Calculated properties

When the (110) surface plane of tetragonal Al2GeSe (I-42d) (4.1 Å film) is calculated with HSE, the computed minimum direct band gap is 2.084 eV.
When the (110) surface plane of orthorhombic In2NAs (Pmc2_1) (10.1 Å film) is calculated with r²SCAN, the surface formation energy is 0.56 J/m2.
When BaSrBiCl (Cm) is calculated with r²SCAN, the directional harmonic mean hole mass ⟨1/mh*⟩⁻¹ is 0.507 mₑ, the G_Hill is 8.59 GPa, the Young's modulus (Voigt–Reuss–Hill average) is 22.75 GPa, the VRH Poisson's ratio is 0.324, the longitudinal wave speed cL in a polycrystal is 2.552 km s⁻¹ and the polycrystalline shear wave velocity is 1.302 km s⁻¹.
We ran HSE on the (100) surface plane of tetragonal Ca2PdH4 (I4/mmm) (8.8 Å film) and found that its computed band gap is 0.00 eV.